Simulation summary

Na5Pr4Si4O16F (No. 82), point defect V_Na, 2a position with (x, y, z) = (0, 0, 0) by r2SCAN with HSE06 band edges (remark: further charges may be stable) → number of singly occupied orbitals in the 0 charge state 1, number of singly occupied orbitals in the -1 charge state 0.00